Cl3CuFeI (P1, #1)
functional: r²SCAN
remark: not the ground state
effective mass of electrons: 1.39 m0

β-BeO
functional: r²SCAN-L
effective mass of electrons: 0.59 m0